Simulation summary

| compound | space group | system | theory | remark | result |
|---|---|---|---|---|---|
| AcN | #160 | - | optB86b-vdW | - | density 9.55 g/cm³; energy above competing phases -154 meV/atom |
| CrMg7S8 | #139 | temperature: 300 | Boltzmann equation in PET-OMat, on a structure that the potential relaxed and DFT didn't | without scattering by spins | lattice thermal conductivity along b at 300 K by the Boltzmann equation in a learned potential 6.51 W/(m K); lattice thermal conductivity along c at 300 K by the Boltzmann equation in a learned potential 6.59 W/(m K) |